wurtzite AlN with Gd on 41.7% of the cation sites, stress-free, one quasi-random Al28Gd20N48 cell by PBEsol (remark: the same calculation in r2SCAN+rVV10 missed its lab check) → high-frequency dielectric constant perpendicular to the c axis 6.22, ε∞ (E ∥ c) 6.28
wurtzite Al0.75Sc0.25N containing 8.33 at.% gallium relative to total cations, (0001) film, 0% biaxial strain, one Al32Sc12Ga4N48 SQS by r²SCAN+rVV10 (remark: this method missed its lab check) → high-frequency dielectric constant perpendicular to the c axis 4.88, ε∞ (E ∥ c) 5.09
wurtzite AlN doped with 8.33% B on the cation sites, with the dopants aligned in continuous columns along the c axis, Al44B4N48 supercell, cell shape and volume relaxed to zero stress by PBEsol (remark: the same calculation in r2SCAN+rVV10 missed its lab check) → high-frequency dielectric constant perpendicular to the c axis 4.62, ε∞ (E ∥ c) 4.84
Zn-Zr co-doped wurtzite GaN with 16.7% Zn and 16.7% Zr on the cation sites, (0001) film, -2% biaxial strain, one Ga32Zn8Zr8N48 SQS by LDA (remark: the same calculation in r2SCAN+rVV10 missed its lab check) → high-frequency dielectric constant perpendicular to the c axis 6.53, ε∞ (E ∥ c) 6.80
wurtzite GaN with Sc on 50% of the cation sites, stress-free, one quasi-random Ga24Sc24N48 cell by r2SCAN (remark: the same calculation in r2SCAN+rVV10 missed its lab check) → high-frequency dielectric constant perpendicular to the c axis 5.86, ε∞ (E ∥ c) 6.10
Be-Ti co-doped wurtzite AlN with 25% Be and 25% Ti on the cation sites, 0 GPa, Al24Be12Ti12N48 quasirandom supercell, single configuration by HSE06 (remark: the same calculation in r2SCAN+rVV10 missed its lab check) → high-frequency dielectric constant perpendicular to the c axis 5.23, ε∞ (E ∥ c) 5.51
wurtzite Ga0.75Sc0.25N with Al on 33.3% of the cation sites, stress-free, one quasi-random Ga20Al16Sc12N48 cell by r²SCAN+rVV10 (remark: this method missed its lab check) → high-frequency dielectric constant perpendicular to the c axis 5.26, ε∞ (E ∥ c) 5.45
wurtzite AlN containing 16.7 at.% indium relative to total cations, 0 GPa, Al40In8N48 quasirandom supercell, single configuration by LDA (remark: the same calculation in r2SCAN+rVV10 missed its lab check) → high-frequency dielectric constant perpendicular to the c axis 4.87, ε∞ (E ∥ c) 5.10